Calculated properties

Calculations on an isolated Ti adatom on Pt(111) under 3% biaxial tensile strain with RPBE (remark: not checked against measurements) yield a lowest hopping diffusion barrier of 0.354 eV and an exchange diffusion barrier with a surface atom of 0.432 eV.
Calculations on an Ir monomer on Zn(0001) with r2SCAN+rVV10 (remark: this method missed its lab check on barriers; the adatom is metastable, as it's lower once it enters or rearranges the surface; the adatom is partly embedded, or the surface buckles under it) yield a lowest hopping diffusion barrier of 0.780 eV.
With r2SCAN+rVV10, we obtain for a single Pb adatom on Nb(110) (remark: this method missed its lab check on barriers) a lowest hopping diffusion barrier of 0.171 eV.
Calculations on an isolated Ag adatom on Rh(111) under 1.5% biaxial tensile strain with DFT-PBEsol (remark: not checked against measurements) yield a lowest hopping diffusion barrier of 0.097 eV.
Calculations on a Bi monomer on Os(0001) with r2SCAN+rVV10 (remark: this method missed its lab check on barriers) yield a lowest hopping diffusion barrier of 0.165 eV.
With HSE06//r2SCAN+rVV10, we obtain for a single Sn adatom on monolayer WS2 (remark: the same calculation in r2SCAN+rVV10 missed its lab check on barriers) a lowest hopping diffusion barrier of 0.359 eV.
Calculations on a Cr monomer on Ru(10-10) with DFT-PBEsol (remark: the same calculation in r2SCAN+rVV10 missed its lab check on barriers) yield a lowest hopping diffusion barrier of 0.201 eV and a ΔE<sub>hop</sub>, second easiest direction of 0.976 eV.
Calculations on a Zn monomer on Cu(111) with r2SCAN+rVV10 (remark: this method missed its lab check on barriers) yield a lowest hopping diffusion barrier of 0.055 eV.